DFT results

[DD-RSH-CAM] Te-I, Fe interstitial (Feᵢ) (remark: this charge state isn't settled): distance from the Fe atom to its nearest neighbour, Te (charge +2) = 2.74 Å